Computed values

Formula	System	Theory	Remark	²⁷Al isotropic hyperfine coupling constant [MHz]	²⁷Al anisotropic hyperfine constant b (A∥ = a + 2b) [MHz]
2H-AlN	Sc_Al-V_N, charge -2, spin 1/2, about C1 symmetry, nucleus: Al with 4 N at 1.86 to 1.90 Å, 5.27 Å from the atom with the most spin	DD-PBE0 on HSE06 geometries	the isotropic part lacks core polarization	28.4	1.87